Computed values

formula & symmetry & system & theory & result \\
\hline
intermetallic CoPt2Ni3(100) surface & C2/m, monoclinic & thickness t = 6.4 Å & GGA-PBE & average nearest-neighbour interatomic distance 2.532 Å; slab thickness d between the centres of the outermost atoms 4.157 Å; minimum interatomic distance 2.513 Å \\
B2NAs(010) surface & C2/m, monoclinic & thickness t = 6.5 Å & GGA-PBE & average nearest-neighbour interatomic distance 1.611 Å; slab thickness d between the centres of the outermost atoms 6.058 Å; minimum interatomic distance 1.436 Å \\
bismuth selenide (Bi3Se4) & R-3m, rhombohedral & 2D sheet, 2-layer stack & PBE+D3(BJ) & average nearest-neighbour interatomic distance 2.906 Å; out-of-plane distance between the outermost atoms 22.51 Å; mean layer spacing 12.50 Å \\
Ni2GeSi & P21/m & (010) surface, 6.8 Å film & GGA-PBE & average nearest-neighbour interatomic distance 2.283 Å; slab thickness d between the centres of the outermost atoms 5.286 Å; minimum interatomic distance 2.249 Å \\
calcium zinc germanide (CaZn2Ge2) & P4/nmm, tetragonal & (100) surface, thickness t = 8.5 Å & GGA-PBEsol & average nearest-neighbour interatomic distance 2.617 Å; slab thickness d between the centres of the outermost atoms 6.623 Å; minimum interatomic distance 2.434 Å \\
In2O3 & Pbcn & (010) surface, 5.6 Å film & GGA-PBE & average nearest-neighbour interatomic distance 2.105 Å; slab thickness d between the centres of the outermost atoms 4.844 Å; minimum interatomic distance 2.029 Å \\
titanium molybdenum silicide (TiMoSi4) & F222, orthorhombic & (110) surface, thickness t = 8.2 Å & GGA-PBE & average nearest-neighbour interatomic distance 2.489 Å; slab thickness d between the centres of the outermost atoms 7.333 Å; minimum interatomic distance 2.425 Å \\
Pb2Ge2SSe2Te & - & sheet & GGA-PBE & average nearest-neighbour interatomic distance 2.648 Å; out-of-plane distance between the outermost atoms 3.096 Å; a 4.144 Å; lattice constant b 9.411 Å; average distance d_avg from Pb to the 5 nearest atoms 3.072 Å; average distance d_avg from Ge to the 5 nearest atoms 3.079 Å \\